At the hybrid DFT (HSE06) level, the Cl_F defect in MgF2 [Pbcn] shows a transition level ε(1+/2+) measured from the VBM of 0.80 eV, a transition level ε(1+/2+) measured down from the CBM of 8.87 eV, a transition level ε(0/1+) measured from the VBM of 1.93 eV and a transition level ε(0/1+) measured down from the CBM of 7.73 eV.
At the DD-RSH-CAM level, F on O's site in La2O2(SO4) [C2/c] (site 8f at 0.25 0.49 0.62) shows a transition level ε(0/1+) measured from the VBM of 7.07 eV, a transition level ε(0/1+) measured down from the CBM of 1.48 eV, a transition level ε(1-/0) measured from the VBM of 7.48 eV and a transition level ε(1-/0) measured down from the CBM of 1.08 eV.
According to hybrid DFT (HSE06), the C_B–Be_B complex in h-BN has a transition level ε(1-/0) measured from the VBM of 4.85 eV and a transition level ε(1-/0) measured down from the CBM of 0.70 eV.
At the r2SCAN with HSE06 band edges level, the Al_Hf defect in Hf2ON2 [I4/mmm] (remark: further charges may be stable) shows a transition level ε(1-/0) measured from the VBM of 0.36 eV and a transition level ε(1-/0) measured down from the CBM of 2.66 eV.
According to r2SCAN+rVV10 with HSE06 band edges, the Pb_Bi defect in BiSb3Te6 [Cm] has a transition level ε(1-/0) measured from the VBM of 0.00 eV and a transition level ε(1-/0) measured down from the CBM of 0.52 eV.
At the hybrid DFT (HSE06) level, the N_O defect in C12H10MgO5S [C2/c] (8f (0.02, 0.24, 0.97)) shows a transition level ε(1-/0) measured from the VBM of 1.62 eV and a transition level ε(1-/0) measured down from the CBM of 2.56 eV.
At the hybrid DFT (HSE06) level, the Ti_Zn defect in ordered inverse spinel Zn2TiO4 (position 4a, x/a = 0, y/b = 0.24, z/c = 0) (remark: further charges may be stable) shows a transition level ε(1+/2+) measured from the VBM of 3.24 eV and a transition level ε(1+/2+) measured down from the CBM of 0.92 eV.
According to r2SCAN with HSE06 band edges, Se vacancy in BiCuOSe [P4/nmm] (remark: further charges may be stable) has a transition level ε(0/2+) measured from the VBM of 0.75 eV and a transition level ε(0/2+) measured down from the CBM of 0.38 eV.
According to hybrid DFT (HSE06), the H_i defect in ordered Mg0.25Cd0.75S [P-43m] has a transition level ε(1-/1+) measured from the VBM of 2.28 eV and a transition level ε(1-/1+) measured down from the CBM of 0.42 eV.
At the DD-RSH-CAM level, the H_i defect in CaY2S4 [Pnma] shows a transition level ε(1-/1+) measured from the VBM of 2.29 eV and a transition level ε(1-/1+) measured down from the CBM of 0.69 eV.
According to r2SCAN+rVV10 with HSE06 band edges, the Br_S defect in NbS4 [C2/c] (8f (0.01, 0.15, 0.02)) (remark: further charges may be stable) has a transition level ε(1-/0) measured from the VBM of 0.21 eV and a transition level ε(1-/0) measured down from the CBM of 1.39 eV.
At the r2SCAN with HSE06 band edges level, the V_Cd defect in Cu2CdSiSe2S2 [C2] (remark: further charges may be stable) shows a transition level ε(2-/1-) measured from the VBM of 0.38 eV and a transition level ε(2-/1-) measured down from the CBM of 1.49 eV.
At the hybrid DFT (HSE06) level, the Te_i defect in SrCa2Te3 [Immm] shows a transition level ε(0/1+) measured from the VBM of 0.03 eV and a transition level ε(0/1+) measured down from the CBM of 2.30 eV.
According to r2SCAN with HSE06 band edges, the O_As defect in IrSbAs [P2_1/c] has a transition level ε(1-/1+) measured from the VBM of 0.63 eV and a transition level ε(1-/1+) measured down from the CBM of 0.65 eV.
At the hybrid DFT (HSE06) level, the Hf_La defect in La2(SeO3)3 [Pnma] shows a transition level ε(1-/1+) measured from the VBM of 3.00 eV, a transition level ε(1-/1+) measured down from the CBM of 2.05 eV, a transition level ε(3-/1-) measured from the VBM of 3.98 eV and a transition level ε(3-/1-) measured down from the CBM of 1.08 eV.
At the hybrid DFT (HSE06) level, the Ni_Nb defect in InNbO4 [C2/m] shows a transition level ε(2+/3+) measured from the VBM of 0.07 eV, a transition level ε(2+/3+) measured down from the CBM of 4.98 eV, a transition level ε(1+/2+) measured from the VBM of 1.07 eV, a transition level ε(1+/2+) measured down from the CBM of 3.99 eV, a transition level ε(1-/1+) measured from the VBM of 1.73 eV and a transition level ε(1-/1+) measured down from the CBM of 3.32 eV.